## AgIn (C2/m)
revPBE results
cell volume per atom: 22.4 Å^3/atom